compound	symmetry	theory	hole effective mass mh* harmonically averaged over directions [m_e]
ScLiO2	P63/mmc	MS0	1.205